Simulation summary

According to r2SCAN+rVV10, AuCs4I7 [C2/m] has a theoretical band gap of 0.0 eV.
According to hybrid DFT (HSE06), La5B4N9 [Pbcm] has a theoretical band gap of 2.2 eV.
At the hybrid DFT (HSE06) level, MnNaGeF5 [C2/c] shows a theoretical band gap of 4.9 eV.
At the hybrid DFT (HSE06) level, CeKB12 [Fm-3m] shows a theoretical band gap of 0.0 eV.
According to DFT (r2SCAN), Zn3Ni2Gd4 [P2/m] has a theoretical band gap of 0.0 eV.
At the hybrid DFT (HSE06) level, LiSmS2 [R-3m] (remark: 4f levels left out) shows a theoretical band gap of 2.7 eV.
At the r2SCAN+U level, RbNpVO6 [C2] shows a theoretical band gap of 2.1 eV.
At the r2SCAN+rVV10 level, TaBiBa2S6 [C2/m] shows a theoretical band gap of 1.1 eV.
According to r2SCAN+rVV10, C12H12CoO6 [P2_1/c] has a theoretical band gap of 1.1 eV.
According to hybrid DFT (HSE06), Nb2Cu3K3Se8 [C2/c] has a theoretical band gap of 2.4 eV.
According to hybrid DFT (HSE06), Co3TeO6 (cobalt orthotellurate) [C2/c] has a theoretical band gap of 2.8 eV.
At the hybrid DFT (HSE06) level, NiRhIr [Imm2] shows a theoretical band gap of 0.0 eV.
According to r2SCAN+rVV10, InBa2Se4 [P-1] has a theoretical band gap of 1.4 eV.
At the GW (G₀W₀@r2SCAN) level, α-silver antimony disulfide [C2/c] shows a theoretical band gap of 2.3 eV. Experimentally, it has a band gap of 1.7 eV (miargyrite).
According to r2SCAN+rVV10, C15H16BrNO5 [P-1] has a theoretical band gap of 2.5 eV.
According to DFT (r2SCAN), SrLa2Zn [P4/mmm] has a theoretical band gap of 0.0 eV.
According to hybrid DFT (HSE06), ordered Au2Sn0.5Ge0.5 [P-1] has a theoretical band gap of 0.0 eV.
At the DFT (r2SCAN) level, Gd2Au [Pnma] shows a theoretical band gap of 0.0 eV.
At the hybrid DFT (HSE06) level, Cs4OAt2 [I4/mmm] shows a theoretical band gap of 1.7 eV.
According to hybrid DFT (HSE06), Ti4MgO8 [P1] has a theoretical band gap of 1.5 eV.
At the hybrid DFT (HSE06) level, AcSO4F [C2/m] shows a theoretical band gap of 7.5 eV.
At the DFT (r2SCAN) level, AuPdMgSc [F-43m] shows a theoretical band gap of 0.0 eV.
At the hybrid DFT (HSE06) level, La6As2PCl3 [C2/m] shows a theoretical band gap of 0.0 eV.
According to hybrid DFT (HSE06), MgHf2ZrN4 [Imma] has a theoretical band gap of 0.0 eV.
According to hybrid DFT (HSE06), ZnCdMg14O16 [Pmmm] has a theoretical band gap of 4.1 eV.
At the r2SCAN+rVV10 level, TlCdI3 (thallium cadmium triiodide) [Pnma] shows a theoretical band gap of 2.4 eV.
At the r2SCAN+rVV10 level, NH4Gd(C2O4)2·H2O [P2/c] shows a theoretical band gap of 3.6 eV.
At the hybrid DFT (HSE06) level, Ba2Y2CuPtO8 [Pnma] shows a theoretical band gap of 2.8 eV.
According to r2SCAN+U, Pu2LaBa3O9 [P3m1] has a theoretical band gap of 1.4 eV.
At the hybrid DFT (HSE06) level, Mn2Fe5Si8O24 [Pnnm] shows a theoretical band gap of 1.6 eV.
According to r2SCAN+rVV10, SmPr2K3Se6 [C2/m] (remark: 4f levels left out) has a theoretical band gap of 2.2 eV.
At the hybrid DFT (HSE06) level, RhGdPO [P4/nmm] shows a theoretical band gap of 0.0 eV.